{"compound": "SrMgZnGe2", "space_group": "I-4m2", "method": "DFT-r2SCAN", "electronic DOS in a window of about ±0.4 eV centered on the Fermi energy [states/eV per atom]": 0.269}
{"compound": "Sn5Ge4Si3", "space_group": "P3m1", "system": "Mn substituting for Si (next to 3 Ge and 1 Sn), 1 in 9", "method": "r2SCAN+rVV10", "remark": "doubtful: the moment doesn't fit the electron count, so bands are partly filled on this k-mesh", "calculated HOMO-LUMO gap [eV]": 0.000}
{"compound": "Mg4IrCu2", "space_group": "R-3m", "system": "(0001) surface, 7.0 Å film", "method": "DFT-PBEsol", "vacuum work function [eV]": 3.33}
{"compound": "Y2Sc2CSb2", "space_group": "I4/mmm", "system": "Bi_Sb, sublattice concentration 1/10", "method": "DFT (LDA)", "electronic DOS in a window of about ±0.4 eV centered on the Fermi energy [states/eV per atom]": 0.721}
{"compound": "(100)-oriented Al2BP2As surface", "space_group": "I-4m2", "system": "7.3-Å-thick slab", "method": "mBEEF", "electron affinity [eV]": 4.85}
{"compound": "HfCuZn", "space_group": "P31m", "system": "Cd_Cu (next to 6 Hf and 3 Zn), sublattice concentration 1/9", "method": "DFT-HSE06", "ΔE_sub [eV]": 0.92}
{"compound": "AlB2-type yttrium disilicide", "method": "AM05", "electronic DOS in a window of about ±0.4 eV centered on the Fermi energy [states/eV per atom]": 0.530}
{"compound": "CuPS3", "space_group": "P4_2/mnm", "system": "Pt_Cu, with 12.5% platinum", "method": "DFT-r2SCAN", "total spin magnetic moment of the cell [Bohr magnetons]": 1, "largest atomic spin magnetic moment [Bohr magnetons]": 0.341}
{"compound": "Pd10Au2SbAs", "space_group": "I4/mmm", "method": "DFT-r2SCAN", "electronic DOS in a window of about ±0.4 eV centered on the Fermi energy [states/eV per atom]": 0.487, "formation energy referenced to the P4/mmm phases of Pd5AuAs and Pd5AuSb [meV per atom]": 7.626}
{"compound": "LaGaSbBi", "space_group": "P2_1", "system": "Ge_Bi, sublattice concentration 1/8", "method": "DFT-r2SCAN", "remark": "doubtful", "ΔE_sub [eV]": 0.52}
{"compound": "ordered Al0.5Ga0.5N", "space_group": "P3m1", "system": "Zn_Ga, sublattice concentration 1/9", "method": "DFT-r2SCAN", "a-axis lattice constant [Å]": 3.142, "c [Å]": 5.122, "average distance from the dopant site to its 4 nearest neighbors [Å]": 2.005, "relative variation of the volume per atom [%]": 0.288}
{"compound": "L12 Ni3Sn", "space_group": "Pm-3m", "system": "Rh substituting for Sn, 1 in 8", "method": "DFT-HSE06", "ΔE_sub [eV]": 2.28}